{"compound": "BaIrSbO6", "space_group": "P312", "method": "MACE-MPA-0 (machine-learned potential)", "volume [Å³/atom]": 16.2}
{"compound": "Zr2Ta4C5Si", "space_group": "Pm", "system": "neutral vacant tantalum site (6-fold site), cell size N_atoms = 24", "method": "PBEsol", "density of states within about 0.4 eV of the Fermi level [states/eV per atom]": 0.307}
{"compound": "FeMo5Co", "space_group": "Amm2", "method": "MACE-MPA-0 (machine-learned potential)", "energy of formation [eV/atom]": 0.18}
{"compound": "V3PdCu", "space_group": "I4mm", "system": "neutral vacant palladium site, cell size N_atoms = 25", "method": "PBEsol", "density of states within about 0.4 eV of the Fermi level [states/eV per atom]": 0.921}
{"compound": "Y3AgAl3Ge2", "space_group": "P-62m", "method": "BEEF-vdW", "density of states within about 0.2 eV of the Fermi level [states/eV per atom]": 0.443}
{"compound": "CrPt5", "space_group": "P4/mmm", "system": "(110) surface, 7.7 Å film", "method": "r2SCAN", "remark": "doubtful", "work function [eV]": 5.26}
{"compound": "Heusler TaCo2Ga", "system": "zirconium substituting for tantalum, substituted fraction x = 1/8", "method": "r2SCAN", "density of states within about 0.4 eV of the Fermi level [states/eV per atom]": 0.262, "spin polarisation near the Fermi level [%]": 82.02, "net spin moment of the cell [μB]": 15, "largest spin moment on one atom [μB]": 1.117}
{"compound": "K2HF", "space_group": "P4/mmm", "system": "barium substituting for potassium (next to 4 F and 2 H), substituted fraction x = 1/16", "method": "r2SCAN+D3(BJ)", "remark": "doubtful", "net spin moment of the cell [μB]": 0.997}
{"compound": "TiRhGe", "system": "(11-20) film, about 9 Å thick (on the ordered crystal's own axes), with Ir for the outermost Rh", "method": "PBEsol", "mean distance to the nearest neighbour [Å]": 2.550, "height between the outermost atoms [Å]": 6.844, "distance from a replaced site to the nearest atom of the rest of the film [Å]": 2.479}
{"compound": "AgSbS2", "space_group": "P-1", "system": "cadmium substituting for silver (2-fold site), substituted fraction x = 1/8", "method": "TM", "remark": "doubtful: it includes the strain energy of another functional's geometry", "substitution energy [eV]": 0.28}
{"compound": "Ru2O5", "space_group": "C2/c", "system": "N substituting for O (site 3 of 3), 1 in 20", "method": "r2SCAN+D3(BJ)", "substitution energy [eV]": 2.95}
{"compound": "Ga2S2Te", "space_group": "I41md", "system": "Co substituting for Ga, 1 in 16", "method": "HSE06", "calculated widest gap near the Fermi level [eV]": 1.986, "calculated gap between filled and empty levels [eV]": 0.572, "net spin moment of the cell [μB]": 2, "largest spin moment on one atom [μB]": 2.523}
{"compound": "In2GaAl2N5", "space_group": "I-4m2", "system": "neutral vacant nitrogen site (next to 2 Al and 2 In), relative to the pure elements, supercell of 50 atoms", "method": "HSE06", "remark": "doubtful: it includes the strain energy of another functional's geometry", "defect formation energy [eV]": 3.26}
{"compound": "Y2Pd6P3", "space_group": "P31m", "system": "neutral phosphorus self-interstitial, relative to the pure elements, supercell of 33 atoms", "method": "HSE06", "remark": "doubtful: it includes the strain energy of another functional's geometry", "defect formation energy [eV]": -0.58}
{"compound": "TaCo3", "space_group": "I4/mmm", "system": "palladium substituting for cobalt (site 3 of 3), substituted fraction x = 1/24", "method": "PBEsol", "spin polarisation near the Fermi level [%]": -23.34, "largest spin moment on one atom [μB]": 0.714}
{"compound": "Hg3STe2 (010) surface", "space_group": "Imm2", "system": "20.1 Å thin film", "method": "PET-MAD-S 1.6 (machine-learned potential)", "surface energy [J/m2]": 0.16}
{"compound": "MgMnTeO6", "space_group": "P312", "system": "neutral vacant oxygen site, relative to the pure elements, supercell of 27 atoms", "method": "HSE06", "remark": "not the ground state; doubtful: it includes the strain energy of another functional's geometry", "defect formation energy [eV]": 2.88}
{"compound": "HgSnSe", "space_group": "Cmme", "system": "neutral selenium on the tin site, relative to the pure elements, supercell of 24 atoms", "method": "HSE06", "remark": "doubtful: it includes the strain energy of another functional's geometry", "defect formation energy [eV]": 1.82}
{"compound": "In5AsSb4", "space_group": "I-4", "method": "MACE-MPA-0+D3(BJ) (machine-learned potential)", "elastic constant C44 [GPa]": 26.08, "Poisson's ratio (Hill average)": 0.335, "Vickers hardness (empirical estimate) [GPa]": 2.577, "longitudinal speed of sound in a polycrystal [km/s]": 3.491, "transverse speed of sound in a polycrystal [km/s]": 1.740, "elastic Debye temperature [K]": 180.4}
{"compound": "Zr4Co", "space_group": "Ibam", "method": "EAM (force field)", "volume [Å³/atom]": 20.3}
{"compound": "NpSi2", "space_group": "C2/c", "system": "neutral silicon self-interstitial, Si-rich case, periodic cell with 24 atoms", "method": "PBEsol", "defect formation energy [eV]": 2.38}
{"compound": "WTi3Mo2C6", "space_group": "C2/m", "system": "neutral C vacancy (next to 1 Mo, 3 Ti and 2 W), 36-atom cell", "method": "v2-sregTM", "density of states within about 0.4 eV of the Fermi level [states/eV per atom]": 0.367}
{"compound": "Mg3Zn2", "space_group": "C2/m", "system": "Cd substituting for Zn, 1 in 12", "method": "vdW-DF-cx", "density of states within about 0.4 eV of the Fermi level [states/eV per atom]": 0.310}
{"compound": "In2Te2S3", "space_group": "C2/m", "method": "r2SCAN+D4", "remark": "doubtful: it includes the strain energy of another functional's geometry", "energy of mixing from In2Te5 and In2S5 in the C2/m structure [meV/atom]": -26.33}
{"compound": "BaH4O2Br2", "space_group": "C2/c", "system": "neutral vacant oxygen site, relative to the pure elements, supercell of 36 atoms", "method": "r2SCAN+D3(BJ)", "defect formation energy [eV]": 3.54}
{"compound": "RbSO2H", "space_group": "C2/m", "system": "neutral vacant rubidium site (5-fold site), relative to the pure elements, supercell of 40 atoms", "method": "PBEsol", "remark": "doubtful: the cell isn't fully relaxed", "defect formation energy [eV]": 4.03}
{"compound": "YScSb", "space_group": "P4/nmm", "system": "(100) surface, 6.4 Å film", "method": "MS-PBEl", "work function [eV]": 3.38}
{"compound": "HfTiPd4", "space_group": "Cmmm", "method": "LDA", "volume [Å³/atom]": 15.3}
{"compound": "AgCu3 (110) surface", "space_group": "P4/mmm", "system": "9.5 Å thin film", "method": "PBEsol", "work function [eV]": 4.58}
{"compound": "SrNb7O9", "space_group": "P4/mmm", "system": "neutral vacant niobium site (site 2 of 3), relative to the pure elements, supercell of 34 atoms", "method": "PBEsol", "defect formation energy [eV]": 3.10}
{"compound": "Pt2NiAg (11-20) surface", "space_group": "R-3m", "system": "8.2 Å thin film", "method": "HISS", "work function [eV]": 4.41}
{"compound": "Fe2Rh3Au3Al4", "space_group": "I4/mmm", "method": "r2SCAN", "calculated band gap [eV]": 0.00}